Simulation summary

Within r2SCAN+rVV10, Be2Os(CN)6 (space group P1) is found to have a volume of 12.7 Å³/atom.

Within r2SCAN+rVV10, Ga7Sb5Se2I2 (space group Imm2) is found to have a density-of-states mass of the electrons of 0.14 mₑ, an electron mass in the lightest direction of 0.10 mₑ, an electron mass in the heaviest direction of 0.31 mₑ, an electrons' distance to the next band at their edge of 0.35 eV, a density-of-states mass of the holes of 0.49 mₑ and a hole mass in the lightest direction of 0.07 mₑ.

Within r2SCAN meta-GGA, Y3Sc4Pb3C2 (space group I4/mmm) is found to have a volume of 22.2 Å³/atom.

Rb$_{2}$UTiO$_{6}$ (space group Amm2, No. 38) was studied in r2SCAN meta-GGA, where its formation energy equals -2.91 eV/atom.

Within r2SCAN+rVV10, averaged at 300 K, Sr$_{3}$In$_{2}$As$_{4}$ (space group C2/c, No. 15) is found to have a mean hole mass of 0.32 mₑ.

Within r2SCAN meta-GGA, η-W$_{3}$Mn$_{3}$C is found to have a net magnetic moment of 0.44 μB/atom.

InAlO3 (space group P63/mmc) was studied in r2SCAN+rVV10, where its net magnetic moment equals 0.00 μB/atom.

Na4Te3 (space group R-3m) was studied in r2SCAN+rVV10, where its net magnetic moment equals 0.00 μB/atom.

Li$_{3}$WO$_{3}$N (space group R3m, No. 160) was studied in HSE06 hybrid DFT, where its calculated least direct gap equals 5.70 eV and its calculated band gap with spin-orbit coupling equals 5.64 eV.

Within r2SCAN meta-GGA, Nb$_{2}$BP$_{2}$O$_{10}$(PO$_{4}$) (space group P1, No. 1) is found to have a density of 3.20 g/cm³, an energy above competing phases of 87 meV/atom and a cohesive energy of 5.99 eV/atom.

Cu$_{8}$P$_{4}$H (space group P4mm, No. 99) (spin polarisation off) was studied in r2SCAN meta-GGA, where its formation energy equals -0.02 eV/atom.

Within r2SCAN with the coupling to phonons, CaYSi$_{4}$ (space group I$\bar{4}$m2, No. 119) is found to have a Sommerfeld coefficient γ in r2SCAN of 7.26 mJ/(mol K²).

PrPdP (space group P63/mmc) was studied in PBEsol, at 300 K with vibrations, where its volume at 300 K with vibrations by PBEsol equals 20.18 Å³ per atom.

Within r2SCAN+D4 with independent particles and r2SCAN+D4's gap, ZnSbAs (space group Pna2$_{1}$, No. 33) is found to have an electronic permittivity by independent particles of 12.13 and a spread of the onset of absorption between polarisations of 0.23 eV.

Within r2SCAN+rVV10, AlTeBr (space group Pca21) is found to have a formation energy of -0.85 eV/atom.

Within r2SCAN+rVV10, Ba3I5Cl (space group Amm2) (remark: without LO-TO splitting) is found to have a highest zone-center phonon frequency of 161 cm-1.